Computed values

Crystal & Space group & Theory & E$_{form}$ [eV/atom] \\
\hline
tetragonal Al$_{3}$PAs$_{2}$ & I-4m2 & GGA-PBE & -0.53 \\